Calculated properties

K4Ag2Se (I-42d) by HSE06 hybrid DFT → theoretical direct band gap 1.62 eV, theoretical E_g (with SOC) 1.54 eV
InBF4 (Pnma) by r²SCAN+rVV10 → theoretical direct band gap 4.54 eV
RbKCu2Se2 (P-3m1) by HSE06 hybrid DFT → theoretical direct band gap 1.27 eV, theoretical E_g (with SOC) 1.23 eV, calculated density 4.43 g cm⁻³, ΔE vs. competing phases 21 meV/atom
Ba2Mg(BO3)2 (R-3m) by HSE06 hybrid DFT → theoretical direct band gap 6.74 eV